Computed values

thermal ALD of Cu on Cu(111) from [Cu(iPr-amd)]2, then O2, then NH3, doses: 10 Pa for 2 s then 100 Pa for 10 s then 100 Pa for 10 s, with 5 s purges, iPr-amd: N,N'-diisopropylacetamidinate by a mean-field microkinetic model on r2SCAN+rVV10//rev-vdW-DF2 (worse than guessing on published processes) (remark: this model missed its lab check; the precursor already loosens a ligand as it lands; the model has no sink for the precursor's carbon, so any that stays limits growth; saturation is unsure, as dense layers rebuild the surface; unlimited, CVD-like growth from an endless supply of gas) => net GPC (Cu, 200 °C) 5100 atoms/nm²